Calculated properties

| crystal | symmetry | theory | result |
|---|---|---|---|
| LiPtTeO₆ | #163 | HSE06 | size of the largest magnetic moment inside any platinum atomic sphere 0.32 Bohr magnetons; size of the largest magnetic moment inside any oxygen atomic sphere 0.26 Bohr magnetons |
| SrCuF₆ | #166 | HSE06 | size of the largest magnetic moment inside any copper atomic sphere 0.65 Bohr magnetons |
| K3TiV2O8 | C2/m | HSE06 | size of the largest magnetic moment inside any titanium atomic sphere 0.64 Bohr magnetons |
| CaGaF₆ | #225 | HSE06 | size of the largest magnetic moment inside any fluorine atomic sphere 0.17 Bohr magnetons |
| LiPbMnCl₆ | #163 | HSE06 | size of the largest magnetic moment inside any manganese atomic sphere 4.04 Bohr magnetons |
| Yb2SnTaO6 | C2/m | HSE06 | size of the largest magnetic moment inside any ytterbium atomic sphere 0.76 Bohr magnetons |
| Fr2FeCl6 | Fm-3m | HSE06 | size of the largest magnetic moment inside any iron atomic sphere 3.86 Bohr magnetons |
| Na₃Cd₃OsO₈ | #166 | HSE06 | size of the largest magnetic moment inside any osmium atomic sphere 0.53 Bohr magnetons |
| Ce₂PaO₆ | #164 | HSE06 | size of the largest magnetic moment inside any cerium atomic sphere 0.51 Bohr magnetons |
| TlCe4S8 | C2/m | HSE06 | size of the largest magnetic moment inside any cerium atomic sphere 0.99 Bohr magnetons |
| K₃Fe₂Br₈ | #2 | HSE06 | size of the largest magnetic moment inside any iron atomic sphere 4.04 Bohr magnetons; size of the largest magnetic moment inside any bromine atomic sphere 0.17 Bohr magnetons |
| Sr₂YbReO₆ | #225 | HSE06 | size of the largest magnetic moment inside any ytterbium atomic sphere 0.97 Bohr magnetons; size of the largest magnetic moment inside any rhenium atomic sphere 0.90 Bohr magnetons |
| TlSrFe₂Br₈ | #1 | HSE06 | size of the largest magnetic moment inside any iron atomic sphere 3.91 Bohr magnetons; size of the largest magnetic moment inside any bromine atomic sphere 0.17 Bohr magnetons |
| AgNb₄P₂S₂₀ | #15 | HSE06 | size of the largest magnetic moment inside any niobium atomic sphere 0.26 Bohr magnetons |
| CaCu₃Rh₄O₁₂ | #204 | HSE06 | size of the largest magnetic moment inside any rhodium atomic sphere 0.51 Bohr magnetons |